Calculated properties

When an isolated Ag adatom on H-passivated Si(111) with one H per top-layer Si atom is calculated with transition-state theory on rev-vdW-DF2 with r2SCAN+rVV10's prefactor (remark: the same calculation in r2SCAN+rVV10 missed its lab check on barriers), the hopping rate per path in the easiest direction at 25 °C is 1e+11 s⁻¹.
We ran transition-state theory on r2SCAN+rVV10 on a single H adatom on Pt(111) (remark: this method missed its lab check on barriers; the program warned about an electronic state) and found that its hopping rate per path in the easiest direction at 25 °C is 3.6e+11 s⁻¹.
We ran transition-state theory on PBEsol with r2SCAN+rVV10's prefactor on a single Cu adatom on Nb(1 ML, pseudomorphic)/Ta(110) (remark: not checked against measurements; the added element's arrangement is assumed) and found that its hopping rate per path in the easiest direction at 25 °C is 1.5e+07 s⁻¹, its hopping rate per path in the easiest direction at 100 °C is 1.4e+08 s⁻¹, its hopping rate per path in the easiest direction at 250 °C is 1.9e+09 s⁻¹ and its hopping rate per path in the easiest direction at 400 °C is 7.8e+09 s⁻¹.
When an isolated Ru adatom on Ag(111) is calculated with transition-state theory on RPBE with r2SCAN+rVV10's prefactor (remark: the same calculation in r2SCAN+rVV10 missed its lab check on barriers; only a scale, as the barrier is under 3 kT), the hopping rate per path in the easiest direction at 25 °C is 8.5e+11 s⁻¹, the hopping rate per path in the easiest direction at 100 °C is 9.8e+11 s⁻¹, the hopping rate per path in the easiest direction at 250 °C is 1.1e+12 s⁻¹ and the hopping rate per path in the easiest direction at 400 °C is 1.2e+12 s⁻¹.
When a single molybdenum adatom on Co(0001) whose surface layer is a quarter Cr is calculated with transition-state theory on RPBE (remark: not checked against measurements; the added element's arrangement is assumed), the hopping rate per path in the easiest direction at 25 °C is 18000 s⁻¹, the hopping rate per path in the easiest direction at 100 °C is 860000 s⁻¹, the hopping rate per path in the easiest direction at 250 °C is 7e+07 s⁻¹ and the hopping rate per path in the easiest direction at 400 °C is 8e+08 s⁻¹.
When an isolated Cu adatom on W(211) is calculated with transition-state theory on RPBE with PBEsol's prefactor (remark: the same calculation in r2SCAN+rVV10 missed its lab check on barriers), the hopping rate per path in the easiest direction at 25 °C is 2.2e+07 s⁻¹, the hopping rate per path in the easiest direction at 100 °C is 2.2e+08 s⁻¹, the hopping rate per path in the easiest direction at 250 °C is 3.1e+09 s⁻¹ and the hopping rate per path in the easiest direction at 400 °C is 1.4e+10 s⁻¹.
We ran transition-state theory on rev-vdW-DF2 on one Pt atom adsorbed on the (0001) face of Ru whose fcc hollows are saturated with H (remark: the same calculation in r2SCAN+rVV10 missed its lab check on barriers; the adatom is metastable, as it's lower once it enters or rearranges the surface; the prefactor is assumed, and may be tenfold off; only a scale, as the barrier is under 3 kT) and found that its hopping rate per path in the easiest direction at 25 °C is 6.2e+12 s⁻¹, its hopping rate per path in the easiest direction at 100 °C is 7.8e+12 s⁻¹, its hopping rate per path in the easiest direction at 250 °C is 1.1e+13 s⁻¹ and its hopping rate per path in the easiest direction at 400 °C is 1.4e+13 s⁻¹.
When a single Ru adatom on Ir(1 ML, pseudomorphic)/Cu(111) is calculated with transition-state theory on RPBE (remark: not checked against measurements; functionals disagree on its spin; the added element's arrangement is assumed; the prefactor is assumed, and may be tenfold off), the hopping rate per path in the easiest direction at 25 °C is 1.2e+07 s⁻¹, the hopping rate per path in the easiest direction at 100 °C is 2.1e+08 s⁻¹, the hopping rate per path in the easiest direction at 250 °C is 5.9e+09 s⁻¹ and the hopping rate per path in the easiest direction at 400 °C is 4.1e+10 s⁻¹.
When a single Cu adatom on Pd(1 ML, pseudomorphic)/Mo(110) is calculated with transition-state theory on RPBE with r2SCAN+rVV10's prefactor (remark: not checked against measurements; the added element's arrangement is assumed), the hopping rate per path in the easiest direction at 25 °C is 2.9e+08 s⁻¹, the hopping rate per path in the easiest direction at 100 °C is 1.8e+09 s⁻¹, the hopping rate per path in the easiest direction at 250 °C is 1.4e+10 s⁻¹ and the hopping rate per path in the easiest direction at 400 °C is 4.3e+10 s⁻¹.
We ran transition-state theory on PBEsol on Rh adatom (single) on Rh(111), top layer Rh_3Ti in composition (remark: not checked against measurements; the added element's arrangement is assumed) and found that its hopping rate per path in the easiest direction at 25 °C is 11000 s⁻¹, its hopping rate per path in the easiest direction at 100 °C is 480000 s⁻¹, its hopping rate per path in the easiest direction at 250 °C is 3.7e+07 s⁻¹ and its hopping rate per path in the easiest direction at 400 °C is 4.1e+08 s⁻¹.
When an isolated Pd adatom on Ni(111) is calculated with transition-state theory on r2SCAN+rVV10 with RPBE's prefactor (remark: this method missed its lab check on barriers), the hopping rate per path in the easiest direction at 25 °C is 3.8e+10 s⁻¹.
When a single Mg adatom on clean MgO(100) is calculated with transition-state theory on rev-vdW-DF2 with r2SCAN+rVV10's prefactor (remark: the same calculation in r2SCAN+rVV10 missed its lab check on barriers; only a scale, as the barrier is under 3 kT), the hopping rate per path in the easiest direction at 400 °C is 1.5e+12 s⁻¹.
When Si/NiSi(010) (single adatom, clean surface, Pnma setting with b shortest) is calculated with transition-state theory on rev-vdW-DF2 with r2SCAN+rVV10's prefactor (remark: the same calculation in r2SCAN+rVV10 missed its lab check on barriers; the thin slab distorts; the surface is metastable, as it has a lower form), the hopping rate per path in the easiest direction at 25 °C is 0.00092 s⁻¹, the hopping rate per path in the easiest direction at 100 °C is 1.4 s⁻¹, the hopping rate per path in the easiest direction at 250 °C is 6000 s⁻¹ and the hopping rate per path in the easiest direction at 400 °C is 620000 s⁻¹.
We ran transition-state theory on RPBE with r2SCAN+rVV10's prefactor on a single Co adatom on bare TiN(100) (remark: the same calculation in r2SCAN+rVV10 missed its lab check on barriers; the program warned about an electronic state; functionals disagree on its spin) and found that its hopping rate per path in the easiest direction at 25 °C is 1.7e+08 s⁻¹, its hopping rate per path in the easiest direction at 100 °C is 1.1e+09 s⁻¹, its hopping rate per path in the easiest direction at 250 °C is 9e+09 s⁻¹ and its hopping rate per path in the easiest direction at 400 °C is 2.9e+10 s⁻¹.
We ran transition-state theory on PBEsol with r2SCAN+rVV10's prefactor on a single Mo adatom on two layers of pseudomorphic Pt on Ir(111) (remark: not checked against measurements; functionals disagree on its spin; the added element's arrangement is assumed) and found that its hopping rate per path in the easiest direction at 25 °C is 7.7e+08 s⁻¹, its hopping rate per path in the easiest direction at 100 °C is 4e+09 s⁻¹, its hopping rate per path in the easiest direction at 250 °C is 2.5e+10 s⁻¹ and its hopping rate per path in the easiest direction at 400 °C is 7.1e+10 s⁻¹.